Simulation summary

WAlO₄ [Cmmm], K_W center, 1 in 4 / r2SCAN+rVV10+SOC / electronic density of states near the Fermi level (within about 0.4 eV): 0.056 states/eV per atom
MoNi9Ga2 [P4/mmm], neutral Ga-on-Mo antisite, 48-atom cell / rev-vdW-DF2 / electronic density of states near the Fermi level (within about 0.4 eV): 0.811 states/eV per atom
Ni₅Cu₇ [C2/m] / PBEsol / electronic density of states near the Fermi level (within about 0.4 eV): 1.175 states/eV per atom
ZrNi2In5 [C2/m], Co substituting for Ni, 1 in 8 / HSE06 / electronic density of states near the Fermi level (within about 0.4 eV): 0.299 states/eV per atom
PdNi₂S₄ [I4₁/amd] / LDA / electronic density of states near the Fermi level (within about 0.4 eV): 0.578 states/eV per atom
Ir₈Al₇Co [Cmmm], middle pair / r²SCAN / electronic density of states near the Fermi level (within about 0.4 eV): 0.152 states/eV per atom / spin polarization ratio near the Fermi energy: 3.22 % / total spin magnetic moment of the cell: 5.124 Bohr magnetons / maximum local spin moment: 2.080 Bohr magnetons
B2 PdCu [Pm3̄m], Bi_Pd center, 1 in 16 / SOGGA11 (remark: doubtful) / electronic density of states near the Fermi level (within about 0.4 eV): 0.668 states/eV per atom
V₈Mo₄Cr [C2/m] / HSE03 / electronic density of states near the Fermi level (within about 0.4 eV): 0.912 states/eV per atom
Ca6AuZn5 [C2/m], Mg substituting for Zn (next to 8 Ca), 1 in 15 / HSE06 / electronic density of states near the Fermi level (within about 0.4 eV): 0.549 states/eV per atom
Ba₅TaN₄F₂ [Amm2] / HISS / electronic density of states near the Fermi level (within about 0.4 eV): 0.167 states/eV per atom
Pt₂PdZn₄ [I4/mmm], neutral Zn_Pt center, 28-atom cell / rev-vdW-DF2 / electronic density of states near the Fermi level (within about 0.4 eV): 0.295 states/eV per atom
FeCo5 [P-62m], Cu substituting for Fe, 1 in 6 / BEEF-vdW / electronic density of states near the Fermi level (within about 0.4 eV): 1.034 states/eV per atom / spin polarization ratio near the Fermi energy: -66.08 % / total spin magnetic moment of the cell: 61.63 Bohr magnetons / maximum local spin moment: 2.612 Bohr magnetons
Ba₃LaAu₄ [P4/mmm] / PBEsol / electronic density of states near the Fermi level (within about 0.4 eV): 0.733 states/eV per atom
Zr₃Pd₁₂In [P4/mmm], neutral V_Zr center (site 2 of 2), 32-atom cell / r²SCAN / electronic density of states near the Fermi level (within about 0.4 eV): 0.512 states/eV per atom
ordered TiP₀.₅Sb₀.₅ [P6₃/mmc], Sn_Sb center, 1 in 8 / r2SCAN+SOC / electronic density of states near the Fermi level (within about 0.4 eV): 0.515 states/eV per atom
PdAu₆Sn [P6̄m2] / r²SCAN / electronic density of states near the Fermi level (within about 0.4 eV): 0.308 states/eV per atom
Ta5W3 [Im-3m] / vdW-DF3-opt2 / electronic density of states near the Fermi level (within about 0.4 eV): 0.932 states/eV per atom
CaScZn4 [F-43m], Lu substituting for Sc, 1 in 4 / r²SCAN / electronic density of states near the Fermi level (within about 0.4 eV): 0.467 states/eV per atom
MoIrSi [Pnma], As_Si center, 1 in 8 / HISS / electronic density of states near the Fermi level (within about 0.4 eV): 0.309 states/eV per atom
Hf₃Zr₂C₄N [R3̄m], S_N center, 1 in 4 / MGGAC / electronic density of states near the Fermi level (within about 0.4 eV): 0.181 states/eV per atom
ZrMo3S6Te2 [P3m1] / vdW-DF-cx / electronic density of states near the Fermi level (within about 0.4 eV): 0.222 states/eV per atom
Y₂Sn₃Sb [I4₁/amd], In_Sn center (12-fold site), 1 in 12 / LDA / electronic density of states near the Fermi level (within about 0.4 eV): 0.410 states/eV per atom
Hf₃Ti₂Sb₃ [P6₃/mcm], neutral Hf_Ti center, 32-atom cell / HISS / electronic density of states near the Fermi level (within about 0.4 eV): 0.568 states/eV per atom
Ta₈Nb₅ [P1̄] / r²SCAN / electronic density of states near the Fermi level (within about 0.4 eV): 1.265 states/eV per atom